DFT results

Al5CuNi4 (P4/mmm) by r²SCAN -> wavelength of the dip in R(λ) 660 nm, reflectivity at the dip wavelength 34 %
N2O4IF5 (P-1) by r²SCAN+rVV10 -> heat of formation -0.95 eV atom⁻¹
In2Au3Ba (Cmcm) by r²SCAN -> ωp 3.96 eV, rms Fermi velocity ⟨v_F²⟩^(1/2) 5.56 ×10⁵ m/s, ρ0 × λ 19.8 ×10⁻¹⁶ Ω m², minimum plasma energy ħω_p 3.26 eV, maximum plasma frequency 4.42 eV, resistivity × MFP along the best axis 16.6 ×10⁻¹⁶ Ω m²
Ni4GeSi3 (P21/m) by r²SCAN -> heat of formation -0.41 eV atom⁻¹